First-principles data

r²SCAN+rVV10 predicts that Fd-3m La2Zr2O7(110) on Pa-3 MgSe2(110) has a work of separation of 0.796 J/m², a shortest interatomic distance across the interface of 1.90 angstrom and an interface dipole of -1.30 eV.